Calculated properties

Formula, Symmetry, System, experiment, Theory, Remark, Result
ReO3-type AlF3, -, -, AlF3 (R-3c): refractive index 1.35 (at 500 nm), DFT-PBE, -, lowest zone-centre optic mode frequency (negative when imaginary) 216.6 cm⁻¹; average high-frequency dielectric constant 1.901; polarization-averaged long-wavelength refractive index 1.379; birefringence (ne − no) 0.000
ZnTlInO4, R3m, -, -, DFT-PBE, -, lowest zone-centre optic mode frequency (negative when imaginary) 59.55 cm⁻¹
B6P, R-3m, under 6 GPa, -, DFT-r2SCAN, -, lowest zone-centre optic mode frequency (negative when imaginary) 344.8 cm⁻¹
ε-FeSi, P213, uniaxial [001] strain of -1%, -, DFT-PBE, -, lowest zone-centre optic mode frequency (negative when imaginary) 208.1 cm⁻¹
Pb4HgS5, I-4m2, -, -, DFT (LDA), -, lowest zone-centre optic mode frequency (negative when imaginary) -39.56 cm⁻¹
NaSeH, Pbcm, -, -, SevenNet-l3i5 (machine-learned potential), -, lowest zone-centre optic mode frequency (negative when imaginary) -94.31 cm⁻¹
α-SnO, P4/nmm, "(001) biaxial strain, ε = -3%", -, DFT (LDA), -, lowest zone-centre optic mode frequency (negative when imaginary) 123.8 cm⁻¹
Al4SbPAs2, Pm, uniaxial [001] strain of +1.5%, -, DFT-r2SCAN, -, lowest zone-centre optic mode frequency (negative when imaginary) 62.86 cm⁻¹
CoV2, Fm-3m, -, -, DFT-r2SCAN, -, lowest zone-centre optic mode frequency (negative when imaginary) 215.9 cm⁻¹
FeSi-type CoSi, -, "(111) biaxial strain, ε = +1%", -, DFT-PBE, -, lowest zone-centre optic mode frequency (negative when imaginary) 179.7 cm⁻¹
HfGeO4, I41/a, -, -, SevenNet-0 (machine-learned potential), -, lowest zone-centre optic mode frequency (negative when imaginary) 121.6 cm⁻¹
GeBi2SeTe3, Imm2, -, -, PET-OMAD-S (machine-learned potential), -, lowest zone-centre optic mode frequency (negative when imaginary) -64.69 cm⁻¹
LaAlO3, I4/mcm, -, "LaAlO3 (R-3c): refractive index 2 (single crystal, at 611 nm); LaAlO3 (phase not stated): electronic permittivity 4", DFT-PBEsol, -, lowest zone-centre optic mode frequency (negative when imaginary) -27.62 cm⁻¹; average high-frequency dielectric constant 4.762; polarization-averaged long-wavelength refractive index 2.182; birefringence (ne − no) 0.033
In4PSb3, Cm, -, -, PET-MAD-S 1.6 (machine-learned potential), -, lowest zone-centre optic mode frequency (negative when imaginary) 38.15 cm⁻¹
GeSi3, Imm2, "+1.5% biaxial strain in the (010) plane, other dimensions held", -, DFT-PBEsol, -, lowest zone-centre optic mode frequency (negative when imaginary) 73.46 cm⁻¹
cubic perovskite CsGeI3, -, -, -, rev-vdW-DF2, -, lowest zone-centre optic mode frequency (negative when imaginary) -71.54 cm⁻¹
In2Al3P4As, R3m, -, -, DFT-r2SCAN, -, lowest zone-centre optic mode frequency (negative when imaginary) 45.45 cm⁻¹; average high-frequency dielectric constant 8.304; polarization-averaged long-wavelength refractive index 2.882; birefringence (ne − no) 0.036
Cd2Hg2S3Se, P3m1, "(10-10) biaxial strain, ε = +1%", -, DFT-PBE, -, lowest zone-centre optic mode frequency (negative when imaginary) 23.92 cm⁻¹
La2PbTiO6, R-3, -, -, DFT-PBEsol, -, lowest zone-centre optic mode frequency (negative when imaginary) 76.34 cm⁻¹; average high-frequency dielectric constant 6.366; polarization-averaged long-wavelength refractive index 2.523; birefringence (ne − no) -0.087
HfSnO4, I41/amd, -, -, DFT-PBEsol, -, lowest zone-centre optic mode frequency (negative when imaginary) 54.10 cm⁻¹; average high-frequency dielectric constant 4.937; polarization-averaged long-wavelength refractive index 2.222; birefringence (ne − no) 0.243
RuCoAl2, P4/mmm, under 3 GPa, -, PET-OMat-S (machine-learned potential), -, lowest zone-centre optic mode frequency (negative when imaginary) 180.2 cm⁻¹
Ta2CrN3, P-6, -, -, PET-OMat-S (machine-learned potential), -, lowest zone-centre optic mode frequency (negative when imaginary) 138.4 cm⁻¹
cubic perovskite RbBiO3, Pm-3m, on the lattice of CsBiO3, -, BLYP, -, lowest zone-centre optic mode frequency (negative when imaginary) 70.77 cm⁻¹
rutile TiO2, -, -, -, DFT-PBE, doubtful, lowest zone-centre optic mode frequency (negative when imaginary) -92.60 cm⁻¹
AlN, P63/mmc, -, -, DFT (LDA), -, lowest zone-centre optic mode frequency (negative when imaginary) -30.07 cm⁻¹
Li2PNO2, Cmc21, -, -, DFT-PBEsol, -, lowest zone-centre optic mode frequency (negative when imaginary) 195.3 cm⁻¹; average high-frequency dielectric constant 3.027; polarization-averaged long-wavelength refractive index 1.740
HfSeO, -, two-dimensional (2D) nanosheet, -, DFT-r2SCAN, -, lowest zone-centre optic mode frequency (negative when imaginary) 130.9 cm⁻¹
KZnP, P63/mmc, "(0001) biaxial strain, ε = +1%", -, DFT-r2SCAN, -, lowest zone-centre optic mode frequency (negative when imaginary) 60.14 cm⁻¹
pyrochlore La2Ti2O7, Fd-3m, "(001) biaxial strain, ε = -1%", -, DFT-PBEsol, -, lowest zone-centre optic mode frequency (negative when imaginary) -66.85 cm⁻¹
VTa3P4, Pmm2, -, -, PET-OMat-S (machine-learned potential), -, lowest zone-centre optic mode frequency (negative when imaginary) 115.2 cm⁻¹
PbGe3, P3m1, -, -, DFT (LDA), -, lowest zone-centre optic mode frequency (negative when imaginary) 30.22 cm⁻¹
Pb3SSe2, P-3m1, -, -, DFT-PBE, -, lowest zone-centre optic mode frequency (negative when imaginary) 31.48 cm⁻¹